{"formula": "MgHfZn₂", "sg": "No. 123", "xc": "BLYP", "density of states within about 0.4 eV of the Fermi energy [states/eV per atom]": 0.395}
{"formula": "VAl2", "sg": "Fddd", "case": "Ge substituting for Al (next to 8 Al and 4 V), 1 in 32", "xc": "PBEsol", "remark": "doubtful: it relaxed to a cell whose proportions differ from the given one's by over 8%", "density of states within about 0.4 eV of the Fermi energy [states/eV per atom]": 0.692}
{"formula": "YPt5Pd2", "sg": "Pbam", "case": "Zn substituting for Pd, 1 in 8", "xc": "r2SCAN", "density of states within about 0.4 eV of the Fermi energy [states/eV per atom]": 0.860}
{"formula": "BaFeAl₃", "sg": "No. 221", "case": "neutral Al antisite on the Fe site, supercell size: 35 atoms", "xc": "r2SCAN", "density of states within about 0.4 eV of the Fermi energy [states/eV per atom]": 0.307}
{"formula": "BiGaSnTe", "sg": "No. 160", "case": "neutral missing Bi atom, supercell size: 28 atoms", "xc": "rVV10", "density of states within about 0.4 eV of the Fermi energy [states/eV per atom]": 0.252}
{"formula": "ZrTaV₂Ge₂", "sg": "No. 99", "case": "neutral missing Ge atom (next to 4 Ta, 4 V and 1 Zr), supercell size: 24 atoms", "xc": "r2SCAN", "density of states within about 0.4 eV of the Fermi energy [states/eV per atom]": 0.577}
{"formula": "LaB₂C₂", "sg": "No. 127", "xc": "r2SCAN", "density of states within about 0.4 eV of the Fermi energy [states/eV per atom]": 0.183}
{"formula": "Hf₃TiSe₅Te₃", "sg": "No. 156", "xc": "HSE06+D3(BJ)", "density of states within about 0.4 eV of the Fermi energy [states/eV per atom]": 0.187}